Calculated properties

Formula  Space group  System  Method  Result
Zr₃AlC  Cmcm  Hf substitutional on Zr (15-fold site), sublattice concentration 1/18  r2SCAN  substitutional energy 0.01 eV
SrUO₄  R3̄m  -  MS-PBEl  calculated largest spacing between adjacent energy levels near the Fermi level 2.186 eV; calculated energy of the lowest unoccupied state relative to the highest occupied state 2.186 eV
MgLa₃Pt₂AuIn₂  Amm2  -  PBEsol  N(E) within ~0.2 eV of EF 0.686 states/eV per atom; polycrystalline shear modulus in the Voigt-Reuss-Hill approximation 29.39 GPa; Young's modulus E in the Hill approximation 79.15 GPa; Voigt-Reuss-Hill Poisson ratio ν_VRH 0.347; aggregate compressional wave velocity VP 3.557 km s⁻¹; polycrystalline shear wave velocity 1.723 km s⁻¹
La₄SbSe₂S  Imma  neutral Sb vacancy, 32-atom supercell, elemental reference states  SevenNet-0 (machine-learned potential)  E_f 3.35 eV
Ti₅TaCo₆  -  (010) film, approximately 12 Å thick, {110} in cubic notation, with nickel replacing the outermost cobalt  r2SCAN  net magnetic moment μ 0.43 μB per atom
PtNi₂Si₃  R3m  -  HSE06  calculated electronic band gap 0.00 eV
FePd2Au  P4/mmm  Ru substituting for Fe, 1 in 8  PBEsol  N(E) within ~0.4 eV of EF 0.755 states/eV per atom; spin polarization near EF -34.24 %; M_tot per cell 26.08 μ_B; largest local magnetic moment (spin contribution) 3.191 μ_B
La₂YSc(112̄0)  R3m  thickness t = 7.0 Å  r2SCAN+SOC  N(E) within ~0.2 eV of EF 1.555 states/eV per atom
Sc₅Ga₂Sn  Fmmm  neutral Sn vacancy, periodic cell with 32 atoms  r2SCAN  mean outward displacement of first-shell atoms from the defect site 0.018 Å; largest atomic shift in the host crystal 0.040 Å
Sr2Zn3As2O2  I4/mmm  (100) surface, 8.1 Å film  PBEsol  calculated lowest direct bandgap 0.461 eV
Cs₂FeF₆(112̄0)  P3̄m1  thickness t = 6.1 Å  PBEsol  net magnetic moment μ 0.44 μB per atom
ordered Ga₀.₂₅Al₀.₇₅P  Pmm2  neutral Al-on-Ga antisite defect, biaxially strained by -0.75% in the (100) plane ({110} in cubic notation), cell of 32 atoms  r2SCAN  median energy of optical excitations 5.200 eV